Computed values

Task: estimate the ωB97M-V//ωB97X-D3(BJ) result for the gas-phase reaction HCl + Si(OCH3)(OSiH3)3 → Si(OH)(OSiH3)3 + CH3Cl (second reactant: a molecular model of a methoxy group; surface modeled: silica) (remark: not checked against measurements).
Answer: enthalpy change of the reaction at 298 K -21.9 kJ/mol, Gibbs free energy of reaction at 100 °C and 1 bar -27.5 kJ/mol, Gibbs free energy of reaction at 200 °C and 1 bar -29.6 kJ/mol, Gibbs free energy of reaction at 300 °C and 1 bar -31.7 kJ/mol and Gibbs free energy of reaction at 400 °C and 1 bar -33.9 kJ/mol

Task: estimate the PBE0-D3(BJ) result for the gas-phase reaction SnCl3(NMe2) → SnHCl3 + MeN=CH2 (remark: not checked against measurements).
Answer: reaction enthalpy ΔH_r at T = 298 K 106.9 kJ/mol and entropy of reaction at 298 K and 1 bar 162 J/(mol K)

Task: estimate the optB88-vdW//PBE0-D3(BJ) result for the gas-phase reaction CH3C(CH2)NC(CH3)NCCH2 → CH3C(NH)NCCH2 + CH2CCH2 (remark: not checked against measurements).
Answer: reaction enthalpy Δ_rH at T = 298 K 134.0 kJ/mol

Q: What does r²SCAN-D4//ωB97X-D3(BJ) give for the gas-phase protolysis Co(acac)2 + N2H4 → Co(NH2NH)(acac) + Hacac (Hacac: acetylacetone (enol), acac: acetylacetonate) (remark: the same calculation in ωB97M-V missed its lab check on transition metals' reaction enthalpies; a ground state's spin is unsure)?
A: The enthalpy change of the reaction at 298 K is 128.6 kJ/mol.

Task: estimate the r²SCAN+rVV10//PBE0-D3(BJ) result for the gas-phase reaction Rh(EtCp)(cod) → Rh(cod) + EtCp (cod: 1,5-cyclooctadiene) (remark: not checked against measurements).
Answer: reaction enthalpy Δ_rH at T = 298 K 383.6 kJ/mol

Task: estimate the PBE0-D3(BJ) result for the gas-phase reaction Mg(thd)2 + NH3 → Mg(NH2)(thd) + Hthd (thd: 2,2,6,6-tetramethyl-3,5-heptanedionato) (remark: not checked against measurements).
Answer: reaction enthalpy ΔH_r at T = 298 K 192.9 kJ/mol and entropy of reaction at 298 K and 1 bar 62 J/(mol K)

Q: What does PBE0-D3(BJ) give for the gas-phase reaction Ir(EtCp)(chd) → Ir(EtCp) + chd (chd: 1,3-cyclohexadiene) (remark: not checked against measurements)?
A: The reaction enthalpy Δ_rH at T = 298 K is 463.8 kJ/mol and the entropy of reaction at 298 K and 1 bar is 228 J/(mol K).

Task: estimate the ωB97M(2)//PBE0-D3(BJ) result for the gas-phase reaction W(OiPr)5 → WH(OiPr)4 + Me2CO (remark: not checked against measurements).
Answer: reaction enthalpy ΔH_r at T = 298 K 170.9 kJ/mol

Q: What does PBE0-D3(BJ) give for the gas-phase reaction Al(N(CH3)2)(C2H5)2 → Al(N(CH3)2)(C2H5) + C2H5 (remark: not checked against measurements)?
A: The reaction enthalpy Δ_rH at T = 298 K is 303.9 kJ/mol and the entropy of reaction at 298 K and 1 bar is 182 J/(mol K).

Task: estimate the r²SCAN-D4//PBE0-D3(BJ) result for the gas-phase reaction AsH2(OtBu) → AsH2(OH) + Me2C=CH2 (remark: not checked against measurements).
Answer: reaction enthalpy ΔH_r at T = 298 K 65.1 kJ/mol

Q: What does PBE0-D3(BJ)//ωB97X-D3(BJ) give for the ligand redistribution MoO₂I₂(g) + Al(CH₃)₃(g) → MoO₂(CH₃)I(g) + Al(CH₃)₂I(g) (remark: not checked against measurements)?
A: The enthalpy change of the reaction at 298 K is -34.7 kJ/mol.

Task: estimate the r²SCAN-D4//PBE0-D3(BJ) result for the gas-phase reaction ZrMe4 + HF → ZrMe3F + CH4 (remark: not checked against measurements).
Answer: reaction enthalpy ΔH_r at T = 298 K -241.6 kJ/mol

Q: What does PW6B95-D3(BJ)//ωB97X-D3(BJ) give for the gas-phase oxidative addition Pt(CH3)2(cod) + SiH2Cl2 → PtH(SiHCl2)(CH3)2(cod) (cod: 1,5-cyclooctadiene) (remark: the same calculation in ωB97M-V missed its lab check on transition metals' reaction enthalpies)?
A: The enthalpy change of the reaction at 298 K is -14.3 kJ/mol.

Q: What does PW6B95-D3(BJ)//ωB97X-D3(BJ) give for the ligand redistribution SiH₂Cl₂(g) + Al(CH₃)₃(g) → SiHCl₂CH₃(g) + AlH(CH₃)₂(g) (remark: not checked against measurements)?
A: The enthalpy change of the reaction at 298 K is -14.7 kJ/mol.

Task: estimate the rev-vdW-DF2//PBE0-D3(BJ) result for the gas-phase reaction CH3CHNCH3 → CH3CHN + CH3.
Answer: reaction enthalpy Δ_rH at T = 298 K 313.7 kJ/mol

Q: What does ωB97M-V//ωB97X-D3(BJ) give for the ligand redistribution NbBr₅(g) + AlH(CH₃)₂(g) → NbHBr₄(g) + Al(CH₃)₂Br(g) (remark: not checked against measurements)?
A: The enthalpy change of the reaction at 298 K is -85.6 kJ/mol, the Gibbs free energy of reaction at 100 °C and 1 bar is -90.3 kJ/mol, the Gibbs free energy of reaction at 200 °C and 1 bar is -91.6 kJ/mol, the Gibbs free energy of reaction at 300 °C and 1 bar is -92.8 kJ/mol and the Gibbs free energy of reaction at 400 °C and 1 bar is -94.0 kJ/mol.

Q: What does ωB97M-V//PBE0-D3(BJ) give for the gas-phase reaction RhBr3 + NH3 → RhBr2(NH2) + HBr (remark: not checked against measurements; a ground state's spin is unsure)?
A: The reaction enthalpy ΔH_r at T = 298 K is 40.4 kJ/mol, the Δ_rG (298 K, 1 bar) is 41 kJ/mol, the Δ_rG (500 K, 1 bar) is 40 kJ/mol and the Δ_rG (700 K, 1 bar) is 38 kJ/mol.

Q: What does CCSD(T)//PBE0-D3(BJ) give for the gas-phase reaction SiCl3(StBu) → SiCl3(SH) + Me2C=CH2 (remark: not checked against measurements)?
A: The reaction enthalpy ΔH_r at T = 298 K is 77.8 kJ/mol.

Q: What does r²SCAN-D4//ωB97X-D3(BJ) give for the gas-phase reaction SiCl3(CH2CH2CH3) + SiH3OH → SiCl2(OSiH3)(CH2CH2CH3) + HCl (second reactant: a molecular model of a lone silanol, in its smallest model; surface modeled: silica) (remark: not checked against measurements)?
A: The enthalpy change of the reaction at 298 K is -33.9 kJ/mol.

Task: estimate the PBE0-D3(BJ) result for the gas-phase reaction Al(C2H5)2Br → Al(C2H5)Br + C2H5 (remark: not checked against measurements).
Answer: reaction enthalpy Δ_rH at T = 298 K 301.5 kJ/mol and entropy of reaction at 298 K and 1 bar 197 J/(mol K)

Q: What does RPBE//PBE0-D3(BJ) give for the gas-phase reaction AlH(CH3)Br → AlH(CH3) + Br (remark: not checked against measurements)?
A: The reaction enthalpy Δ_rH at T = 298 K is 400.7 kJ/mol.

Q: What does PBE0-D3(BJ) give for the gas-phase reaction MgBr2 + H2O → MgBr(OH) + HBr (remark: not checked against measurements)?
A: The reaction enthalpy ΔH_r at T = 298 K is 87.3 kJ/mol and the entropy of reaction at 298 K and 1 bar is 16 J/(mol K).

Task: estimate the ωB97M-V//PBE0-D3(BJ) result for the gas-phase reaction In(OEt)3 + HF → InF(OEt)2 + EtOH (remark: not checked against measurements).
Answer: reaction enthalpy ΔH_r at T = 298 K -31.1 kJ/mol, Δ_rG (298 K, 1 bar) -40 kJ/mol, Δ_rG (500 K, 1 bar) -47 kJ/mol and Δ_rG (700 K, 1 bar) -54 kJ/mol

Task: estimate the CCSD(T)//PBE0-D3(BJ) result for the gas-phase reaction Al(CH3CH(CH2)CH3)I2 → Al(CH3CHCH2)I2 + CH3 (remark: not checked against measurements).
Answer: reaction enthalpy Δ_rH at T = 298 K 327.6 kJ/mol